DFT results

| compound | case | functional | remark | sum of Sb atomic spin populations [electrons] | sum of Si atomic spin populations [electrons] | sum of Zn atomic spin populations [electrons] |
|---|---|---|---|---|---|---|
| Si | substitutional antimony dopant complexed with a substitutional zinc dopant, charge state 0, total spin 1/2, point group approx. Cs | PBEsol on HSE06 geometries | probably depends on the cell's size | 0.01 | 0.91 | 0.08 |